At the r²SCAN on HSE06 geometries level, C on Si's site next to interstitial C in diamond cubic Si (Fd-3m) (charge -1, spin 1/2, about C2v symmetry, nucleus: Si with 1 C at 1.85 Å and 3 Si at 2.34 to 2.43 Å, 2.77 Å from the atom with the most spin, mean of 2 alike) shows an integrated spin magnetization in the atom's Voronoi volume of 0.041 electrons.